{"compound": "isolated slab with 7 metal-atom layers built from bulk P42/nmc Hf0.5Zr0.5O2 in the (100) orientation", "system": "bare slab with cations ordered in alternating Hf and Zr planes, Miller indices for a 3.6 × 3.6 × 5.2 Å cell", "method": "r2SCAN+rVV10", "remark": "not checked against measurements; it may have no barrier to the lower form; only metastable", "out-of-plane distance between metal-ion layers 1 and 2, numbered from each free surface and averaged over the two [angstrom]": 1.512, "out-of-plane distance between metal-ion layers 2 and 3, numbered from each free surface and averaged over the two [angstrom]": 1.945}